dissociation of adsorbed Ta(CH3)3 into adsorbed Ta(CH3)2 and CH3 on the Si-terminated TaSi2(10-12) surface
functional: r²SCAN+rVV10//rev-vdW-DF2
remark: the same calculation in rev-vdW-DF2 missed its lab check; the surface itself rearranges
reaction barrier measured from the adsorbed reactant: 0.55 eV

dissociation of adsorbed Ta(CH3)2Cl2 into Ta(CH3)2Cl* and Cl* on Al-terminated Al3Ta(110)
functional: rev-vdW-DF2
remark: this method missed its lab check
reaction barrier measured from the adsorbed reactant: 0.53 eV

the reaction cyclo[CH(O)CHCHCHCH]* → cyclo[CCH(O)CHCHCH]* + H* on Ru(10-15)
functional: optB88-vdW//rev-vdW-DF2
remark: the same calculation in rev-vdW-DF2 missed its lab check
reaction barrier measured from the adsorbed reactant: 0.68 eV

the reaction MoO2Cl2* → MoOCl2* + O* on Mo(321)
functional: optB88-vdW//rev-vdW-DF2
remark: the same calculation in rev-vdW-DF2 missed its lab check; it probably has a faster way to split
reaction barrier measured from the adsorbed reactant: 0.29 eV
apparent activation barrier, referenced to the gas-phase reactant: -5.80 eV

the reaction CH3N(CH3)CH2C(CH2)O* → CH3N(CH3)CHC(CH2)O* + H* on Cu(111)
functional: r²SCAN+rVV10//rev-vdW-DF2
remark: the same calculation in rev-vdW-DF2 missed its lab check
reaction barrier measured from the adsorbed reactant: 1.07 eV

Rh(CH2CHCH2)* dissociation into Rh* and CH2CHCH2* on O-precovered Rh(111) (11.9 O/nm²), periodic surface cell of 1.01 square nanometres
functional: rev-vdW-DF2
remark: this method missed its lab check on clean surfaces' barriers; the layer rearranges into a higher form than its reference, and a lower one may exist; the barrier may be too high, as the path starts above the reactants' lowest state
reaction barrier measured from the adsorbed reactant: 2.34 eV
ETS − E(separately adsorbed products): 1.56 eV

reaction Si3H8* → SiH3SiHSiH3* + H* on Ru/Si-terminated CsCl-type RuSi(110) precovered with 1.2 dmbd per nm², 1.7 nm² cell, dmbd: 2,3-dimethylbutadiene
functional: r²SCAN+rVV10//rev-vdW-DF2
remark: the same calculation in rev-vdW-DF2 missed its lab check on clean surfaces' barriers; an adsorbate has partly split; it may split as it lands; the surface itself rearranges
reaction barrier measured from the adsorbed reactant: 0.80 eV

reaction Ti(CH3)(NH3)Cp2* → Ti(CH3)(NH2)Cp2* + H* on N/Ti-terminated TiN(100)
functional: optB88-vdW//rev-vdW-DF2
remark: the same calculation in rev-vdW-DF2 missed its lab check
reaction barrier measured from the adsorbed reactant: 0.59 eV

CH3C* → CH3* + C* on the Si-terminated C49-TiSi2(021) surface (a < c < b)
functional: r²SCAN+rVV10//rev-vdW-DF2
remark: the same calculation in rev-vdW-DF2 missed its lab check
reaction barrier measured from the adsorbed reactant: 1.51 eV

reaction cyclo[CH(SiCl)CHCHCHCH]* → cyclo[CH(Si)CHCHCHCH]* + Cl* on Si-terminated TiSi(210) (axes b < c < a)
functional: optB88-vdW//rev-vdW-DF2
remark: the same calculation in rev-vdW-DF2 missed its lab check
reaction barrier measured from the adsorbed reactant: 0.27 eV

surface reaction CH2CH(CH2)O_ads → CH2CH(CH)O_ads + H_ads on single-crystal Ir(111)
functional: r²SCAN+rVV10//rev-vdW-DF2
remark: the same calculation in rev-vdW-DF2 missed its lab check
reaction barrier measured from the adsorbed reactant: 0.80 eV

the reaction Al(CH3CH(CH2)CH3)(hfac)* → Al(hfac)* + CH3CH(CH2)CH3* on Al-terminated θ-CuAl2(001), hfac: hexafluoroacetylacetonate
functional: r²SCAN+rVV10//rev-vdW-DF2
remark: the same calculation in rev-vdW-DF2 missed its lab check
reaction barrier measured from the adsorbed reactant: 1.37 eV

loss of the N(CH3)2 ligand from Al(N(CH3)2)Cl2* to form AlCl2* and N(CH3)2* on the Al-terminated (110) surface of Al3Ti
functional: r²SCAN+rVV10//rev-vdW-DF2
remark: the same calculation in rev-vdW-DF2 missed its lab check
reaction barrier measured from the adsorbed reactant: 1.02 eV
apparent activation barrier, referenced to the gas-phase reactant: -1.59 eV

the reaction Mo(NH2)(CO)* → Mo(NH2)* + CO* on Mo/N-terminated β-Mo2N(001)
functional: rev-vdW-DF2
remark: this method missed its lab check
reaction barrier measured from the adsorbed reactant: 0.60 eV